First-principles data

We ran optB88-vdW on NbP₂ in C2/m, #12 (+3.6% uniaxial strain along [010], other dimensions held) and found that its elastic strain energy is 15.08 meV atom⁻¹ and its uniaxial stress (+ tensile, − compressive) is 7.868 GPa. We ran r2SCAN+D3(BJ)-ATM on CaMgZn₂Al in I4̄m2, #119 (+1.5% biaxial strain in the (001) plane) (remark: doubtful) and found that its elastic strain energy is 2.358 meV atom⁻¹. When MnP-type NiSi in Pnma (-2% uniaxial strain along [001]) is calculated with PET-OMAD-S (machine-learned potential), the elastic strain energy is 1.386 meV atom⁻¹ and the uniaxial stress (+ tensile, − compressive) is -1.890 GPa. When B6Sb5P in P31m (+4.5% shear strain between [11-20] and [0001]) is calculated with DFT (PBEsol), the elastic strain energy is 8.282 meV atom⁻¹ and the shear stress σs is 3.556 GPa. We ran DFT (r2SCAN) on B₇NP₆ in I4̄m2, #119 (-2.4% uniaxial strain along [001]) and found that its elastic strain energy is 7.092 meV atom⁻¹ and its uniaxial stress (+ tensile, − compressive) is -8.546 GPa. We ran DFT (LDA) on Cs₂SeI₄ in I4/mmm, #139 (-3% biaxial strain in the (001) plane) and found that its elastic strain energy is 6.422 meV atom⁻¹ and its ⟨σ∥⟩ (tension positive) is -0.804 GPa. We ran hybrid DFT (HSE06) on In7As2Sb5 in R3m (+0.75% uniaxial strain along [11-20]) and found that its elastic strain energy is 0.416 meV atom⁻¹ and its uniaxial stress (+ tensile, − compressive) is 0.528 GPa. We ran DFT (PBEsol) on Al₆P₂AsSb₃ in P3m1, #156 (-1.5% biaxial strain in the (11-20) plane) and found that its elastic strain energy is 4.553 meV atom⁻¹ and its ⟨σ∥⟩ (tension positive) is -1.936 GPa. When SnGeSSe in R3m (+4.5% biaxial strain in the (0001) plane, other dimensions held) is calculated with PET-OMAD-S (machine-learned potential), the elastic strain energy is 29.91 meV atom⁻¹ and the ⟨σ∥⟩ (tension positive) is 4.352 GPa. When wurtzite SiGe (+1.2% biaxial strain in the (0001) plane) is calculated with MS1, the elastic strain energy is 4.075 meV atom⁻¹ and the ⟨σ∥⟩ (tension positive) is 2.630 GPa. We ran DFT (LDA) on γ-TeO₂ (+4.5% shear strain between [010] and [001]) (remark: doubtful: it relaxed to a cell whose proportions differ from the given one's by over 8%) and found that its elastic strain energy is 5.077 meV atom⁻¹ and its shear stress σs is 2.593 GPa. When ZrTi₂Ni₃Si₃ in P3m1, #156 (+3% biaxial strain in the (0001) plane, other dimensions held) is calculated with MACE-MPA-0 (machine-learned potential), the elastic strain energy is 26.83 meV atom⁻¹ and the ⟨σ∥⟩ (tension positive) is 8.895 GPa. We ran PET-OMat-S (machine-learned potential) on Al₄PAs₂Sb in P4̄2m, #111 (+2.4% uniaxial strain along [110]) and found that its elastic strain energy is 3.863 meV atom⁻¹ and its uniaxial stress (+ tensile, − compressive) is 2.149 GPa. We ran DFT (LDA) on PbSe₂ in Pa3̄, #205 (+2.4% biaxial strain in the (111) plane, other dimensions held) and found that its elastic strain energy is 9.623 meV atom⁻¹ and its ⟨σ∥⟩ (tension positive) is 2.116 GPa. We ran r2SCAN+D3(BJ)-ATM on Y₂In₂Se₅S in Cm, #8 (-3% uniaxial strain along [001]) and found that its elastic strain energy is 4.664 meV atom⁻¹ and its uniaxial stress (+ tensile, − compressive) is -1.687 GPa. We ran vdW-DF3-opt2 on hexagonal-diamond Ge (-2% uniaxial strain along [1-100]) and found that its elastic strain energy is 3.517 meV atom⁻¹ and its uniaxial stress (+ tensile, − compressive) is -2.442 GPa.